Crystal; Symmetry; System; Theory; Remark; Result
ZnCl_ads + H_ads → Zn_ads + HCl_ads on the (111) surface of iridium; -; -; harmonic transition-state theory on rev-vdW-DF2; "this method missed its lab check on barriers; no saddle was found on the path"; "log10 of the forward rate constant in s⁻¹ at 200 °C, per site at unit coverages -0.8; log10 of the forward rate constant in s⁻¹ at 300 °C, per site at unit coverages 1.8; log10 of the forward rate constant in s⁻¹ at 400 °C, per site at unit coverages 3.7; log10 of the reverse rate constant in s⁻¹ at 300 °C, per site at unit coverages 13.1"
gadolinium–cerium co-doped tetragonal Hf0.5Zr0.5O2 (P42/nmc), on 6.25% and 3.12% of cation sites respectively, with 1.56% of O sites vacant as compensation; -; 0 GPa, Zr15Hf14Gd2CeO63 quasirandom supercell, single configuration; HSE; not checked against measurements; "shortest axis of the pseudocubic unit cell 5.106 Å; second-longest pseudocubic lattice parameter 5.121 Å; longest pseudocubic lattice parameter 5.181 Å"
MnP-type NiSi; No. 62; interstitial oxygen (O_i) diffusion, path: the lowest for long-range travel along one line; GGA-PBEsol; "a rival form or path lies close; not checked against measurements"; "energy barrier to migration with the cell volume changed hydrostatically by -1.5% 0.337 eV; energy barrier to migration with the cell volume changed hydrostatically by +1.5% 0.340 eV; migration barrier E_m (ε_biaxial = -2%, (001) plane) 0.465 eV; migration barrier E_m (ε_biaxial = +2%, (001) plane) 0.272 eV; E_m under [100] uniaxial stress at -1% strain 0.413 eV; E_m under [100] uniaxial stress at +1% strain 0.267 eV"
hydroxylated wurtzite ZnO(0001) with 5.6 bridging OH per nm², after adsorbing 3.7 HF per nm²; -; reaction HF(g) → HF(surface, split or whole), in-plane supercell area: 1.08 nm2; HSE06//r2SCAN+rVV10; "not checked against measurements; a rebuilt layer, which a real surface needn't reach; the polar slab has an unscreened field"; "average ΔE of reaction over the coverage range from zero to the present coverage -1.52 eV; coverage-averaged reaction energy, 1.9 nm⁻² → this coverage -1.40 eV"
clean copper (111) surface; -; "H2O adsorbed on a full inhibitor layer of 2,2,6,6-tetramethyl-3,5-heptanedione (enol) (bound by Hthd → C11H19O2* + ½ H2; 1.3 per nm²), surface cell area 1.48 nm², p = 10 Pa"; transition-state theory on rev-vdW-DF2//r2SCAN+rVV10; "r2SCAN+rVV10 missed its lab check on layers' densities and losses; includes a rearrangement of the surface"; log10 of the fractional coverage of physisorbed or chemisorbed intact molecules in equilibrium with the gas at 250 °C, not counting reactions -5.9
one Au atom on free-standing monolayer h-BN with a single B vacancy, at 6% biaxial tension; -; -; RPBE on r2SCAN+rVV10 geometries; "not checked against measurements; assumes that the spin changes freely; leaving the opening costs more"; trans-sheet penetration energy barrier measured from the as-landed position 0.44 eV
a Ga dangling bond (backed by three N) near the interface of Si3N4 on the polar faces of GaN; -; 0.6 Å into the GaN from interface 1, the Ga face, (0001), of GaN against Si3N4; HSE; "one site in one model; this method failed its lab check on Si and SiC"; "(0/-1) charge transition level above the a-Si3N4 VBM 2.58 eV; thermodynamic transition level (0/-1), energy below the conduction band minimum of amorphous Si3N4 1.87 eV"
SiO2 on Si0.75Ge0.25(001) strained to Si; -; "O atom (bonded to 2 Si at 1.60 to 1.64 Å with an angle of 146°; 3.2 Å from the defect's centre; 0.8 Å into the amorphous SiO2 from the interface) at a Si dangling bond (backed by two Si and one Ge, a model of the Pb1 centre) (charge -1; 0.7 Å into the Si0.75Ge0.25 from the interface) in a stack"; HSE06 ΔSCF; "atoms' shifts narrowly missed their lab check; one small model of the interface; the alloy is an ordered stand-in"; O 1s core-level shift relative to the same atom in the defect-free structure -0.74 eV
an extra H atom in amorphous Ta50N32O18; -; in one cell, at the most stable site, with nearby atoms Ta 2.00, Ta 2.03, Ta 2.03 Å away, without zero-point energy; RPBE on rescaled r2SCAN geometries; "not checked against measurements; a learned potential made the glass"; solution energy per atom at the most stable site relative to H2 gas -0.43 eV
gas-phase reaction GaCl2(Me-amd) → GaCl2 + Me-amd; -; Me-amd: N,N'-dimethylacetamidinato; a collision-limit estimate on ωB97M(2)//PBE0-D3(BJ); not checked against measurements; "upper-bound log10 k(p→∞) at 200 °C, with k in s⁻¹ -26.4; upper-bound log10 k(p→∞) at 300 °C, with k in s⁻¹ -18.4; upper-bound log10 k(p→∞) at 400 °C, with k in s⁻¹ -12.7"
reaction Cu(acac)2* → Cu(acac)* + acac* on Al-terminated θ-CuAl2(001) precovered with 5.5 C2H5 per nm²; -; 1.83 nm² cell, acac: acetylacetonate; rev-vdW-DF2; "this method missed its lab check on clean surfaces' barriers; the surface itself rearranges; the layer rearranges into a higher form than its reference, and a lower one may exist; getting through the layer probably has a higher barrier; it binds differently on the clean surface; the clean surface's value is doubtful"; ΔE_a,app (covered − clean), with gas-phase reference states 3.40 eV
monoclinic HfO2; P21/c; interstitial O, charge -1, spin 1/2, about C1 symmetry, nucleus: Hf with 8 O at 2.05 to 2.32 Å, 2.18 Å from the atom with the most spin; HSE; this charge is never the stable one; "atomic spin population (Voronoi partitioning) -0.013 electrons; N_s↑ − N_s↓ in the atom's PAW sphere -0.001 electrons; integrated p spin density inside the atomic PAW sphere -0.001 electrons; d-orbital spin population in the atom's PAW sphere -0.012 electrons"
F on O's site in amorphous In-Zn oxide (In:Zn = 5:1); -; at an O site originally bonded to Zn at 2.04 Å, In at 2.27 Å, In at 2.32 Å, In at 2.43 Å, In at 2.53 Å, Fermi level at the conduction band minimum, against ½F2 and ½O2; r²SCAN; "a learned potential made the glass; not checked against measurements; one site in one model"; E_form, charge state +1 -1.87 eV
LaPdHg; No. 189; cell and coordinates from the r²SCAN meta-GGA; LAK + Boltzmann transport with a constant mean free path; not checked against measurements; "[ρ(B) − ρ(0)]/ρ(0) (orbital, B ⊥ J, mean of three axes, Bλ = 100 T nm) 2.8 %; [ρ(B) − ρ(0)]/ρ(0) (orbital, B ⊥ J, mean of three axes, Bλ = 1000 T nm) 66 %; three-axis-averaged longitudinal orbital magnetoresistance at Bλ = 100 T·nm 1.2 %; three-axis-averaged longitudinal orbital magnetoresistance at Bλ = 1000 T·nm 25 %"
the gas-phase reaction Ca(NMe2)2 → CaH(NMe2) + MeN=CH2; -; -; r2SCAN-D4//PBE0-D3(BJ); "not checked against measurements; the saddle lies below the separated products"; ΔH^‡(298 K), single step 92.9 kJ/mol
gaseous Hf(NMe2)3(OH)⁺; -; doublet, cation of: tris(dimethylamido)(hydroxo)hafnium; ωB97X-D3(BJ); -; "Hirshfeld charge of the hafnium atom 0.80 e; lowest Hirshfeld charge on a single dimethylamido ligand -0.04 e; most positive Hirshfeld (stockholder) charge on a coordinated N(CH₃)₂ group 0.41 e; q_Hirshfeld(OH) -0.18 e; unpaired spin population on hafnium from Hirshfeld analysis -0.01; min. Hirshfeld spin pop., single NMe2 ligand 0.01"